formula, symmetry, system, method, remark, result
monoclinic HfO₂, #14, "Nb–Sc complex (Nb_Hf–Sc_Hf), charge +1, spin 1/2, about C1 symmetry, nucleus: O with 2 Hf at 2.15 to 2.23 Å and 1 Sc at 2.19 Å, with the most spin", r2SCAN on HSE06 geometries, in a test radical the isotropic part was over 25% off the all-electron value, Fermi contact hyperfine coupling a_iso of ¹⁷O -80.7 MHz; uniaxial hyperfine constant b of the oxygen-17 nucleus (A∥ = a + 2b) -103 MHz
theta-Al₂O₃, #12, "F–N complex (F_O–N_O), charge +1, spin 1/2, on the O site with 3 Al at a mean 1.83 Å and the O site with 3 Al at a mean 1.79 Å, about C1 symmetry, nucleus: O with 3 Al at 1.73 to 1.90 Å, 2.84 Å from the atom with the most spin", r2SCAN on HSE06 geometries, in a test radical the isotropic part was over 25% off the all-electron value, Fermi contact hyperfine coupling a_iso of ¹⁷O -7.03 MHz; uniaxial hyperfine constant b of the oxygen-17 nucleus (A∥ = a + 2b) -5.08 MHz
monoclinic ZrO₂, -, "Zr-site Mn, charge +1, spin 2, about C1 symmetry, nucleus: O with 1 Mn at 2.05 Å and 3 Zr at 2.16 to 2.48 Å, 2.05 Å from the atom with the most spin", DD-PBE0 on HSE06 geometries, -, Fermi contact hyperfine coupling a_iso of ¹⁷O 0.16 MHz; uniaxial hyperfine constant b of the oxygen-17 nucleus (A∥ = a + 2b) 1.82 MHz; oxygen-17 quadrupole coupling constant (QCC) -3.43 MHz; N↑ − N↓ in the atom's Voronoi cell -0.003 electrons
HfZrO₄, #7, "Hf-site Cr, polar orthorhombic phase, Hf and Zr in alternate (001) planes, charge 0, spin 1, about C1 symmetry, nucleus: O with 1 Cr at 1.97 Å, 2 Zr at 2.15 to 2.28 Å and 1 Hf at 2.40 Å, 1.97 Å from the atom with the most spin", PBEsol on HSE06 geometries, -, Fermi contact hyperfine coupling a_iso of ¹⁷O 2.67 MHz; uniaxial hyperfine constant b of the oxygen-17 nucleus (A∥ = a + 2b) 3.25 MHz; oxygen-17 quadrupole coupling constant (QCC) -2.80 MHz; N↑ − N↓ in the atom's Voronoi cell -0.013 electrons
MgO, -, "Mg-site Na, charge 0, spin 1/2, about Cs symmetry, nucleus: O with 5 Mg at 2.02 to 2.12 Å and 1 Na at 2.21 Å, 3.09 Å from the atom with the most spin, mean of 2 alike", r2SCAN on HSE06 geometries, "HSE06, which gave the structure, may spread the hole too far; its structure isn't quite that of the measured centre; in a test radical the isotropic part was over 25% off the all-electron value", Fermi contact hyperfine coupling a_iso of ¹⁷O -4.10 MHz; uniaxial hyperfine constant b of the oxygen-17 nucleus (A∥ = a + 2b) -6.56 MHz
β-Ga₂O₃, #12, "Fe–Zn complex (Fe_Ga–Zn_Ga), charge -1, spin 5/2, on the Ga site with 4 O at a mean 1.84 Å and the Ga site with 6 O at a mean 2.00 Å, about C1 symmetry, nucleus: O with 2 Ga at 1.83 Å and 1 Fe at 1.97 Å, 1.97 Å from the atom with the most spin", HSE, -, Fermi contact hyperfine coupling a_iso of ¹⁷O -15.8 MHz; uniaxial hyperfine constant b of the oxygen-17 nucleus (A∥ = a + 2b) -1.96 MHz; oxygen-17 quadrupole coupling constant (QCC) 5.99 MHz; η 0.20; N↑ − N↓ in the atom's Voronoi cell 0.100 electrons; s-orbital spin population in the atom's PAW sphere 0.009 electrons
alpha-quartz GeO₂, -, "Hf–H complex (Hf_Ge–Hᵢ), charge 0, spin 1/2, about C1 symmetry, nucleus: O with 2 Ge at 1.73 to 1.78 Å, 1.78 Å from the atom with the most spin", HSE, this charge is never the stable one, Fermi contact hyperfine coupling a_iso of ¹⁷O -38.7 MHz; uniaxial hyperfine constant b of the oxygen-17 nucleus (A∥ = a + 2b) -4.02 MHz; oxygen-17 quadrupole coupling constant (QCC) -7.86 MHz; η 0.46; N↑ − N↓ in the atom's Voronoi cell 0.026 electrons; s-orbital spin population in the atom's PAW sphere 0.004 electrons
cubic Y₂O₃, #206, "F–F complex (F_O–F_O), charge -1, spin 1/2, about C1 symmetry, nucleus: O with 4 Y at 2.22 to 2.28 Å, 3.97 Å from the atom with the most spin", DD-PBE0 on HSE06 geometries, -, Fermi contact hyperfine coupling a_iso of ¹⁷O -14.8 MHz; uniaxial hyperfine constant b of the oxygen-17 nucleus (A∥ = a + 2b) -3.57 MHz; N↑ − N↓ in the atom's Voronoi cell 0.066 electrons